Simulation summary

* surface reaction CH2NH2_ads → CH2_ads + NH2_ads on CoSi2(111), Si termination: harmonic transition-state theory on optB88-vdW//rev-vdW-DF2 (remark: the same calculation in rev-vdW-DF2 missed its lab check on barriers) log10(k_1/s⁻¹), forward step, T = 200 °C 7.7, log10(k_1/s⁻¹), forward step, T = 300 °C 8.8, log10(k_1/s⁻¹), forward step, T = 400 °C 9.5, log10(k_rev/s⁻¹) at 300 °C, per site at unit coverages 0.3